Simulation summary

Heusler Fe2SnTi (Fm-3m) by SevenNet-l3i5 (machine-learned potential) -> E_form -0.33 eV atom⁻¹
Mo2O12ReW (I4mm) by GGA-PBEsol -> E_form -1.96 eV atom⁻¹
LaSO (Cmce) by GGA-PBEsol -> E_form -2.73 eV atom⁻¹
AuGa3Pt2 (C2) by GGA-PBEsol -> E_form -0.43 eV atom⁻¹
Nb6HgSn (Pm-3) by RPBE (remark: doubtful: it includes the strain energy of another functional's geometry) -> E_form 0.05 eV atom⁻¹
S2Se2SnTi (P2/m) by PBE+D3(BJ) -> E_form -0.78 eV atom⁻¹
Li2O6TaV (R3) by LDA -> E_form -2.84 eV atom⁻¹
HfSi2Zr (P21/m) by revPBE (remark: doubtful: it includes the strain energy of another functional's geometry) -> E_form -0.86 eV atom⁻¹
Hf5N6Zr (C2/m) by r²SCAN -> E_form -1.99 eV atom⁻¹
HfTiS2Se2 (Pm) by LDA (remark: doubtful: it includes the strain energy of another functional's geometry) -> E_form -1.40 eV atom⁻¹
Hf2S3Se2Sn2Te3 (Pm) by revPBE (remark: doubtful: it includes the strain energy of another functional's geometry) -> E_form -0.68 eV atom⁻¹
Na2ZrSe3 (P-1) by r²SCAN (remark: doubtful: it includes the strain energy of another functional's geometry) -> E_form -1.49 eV atom⁻¹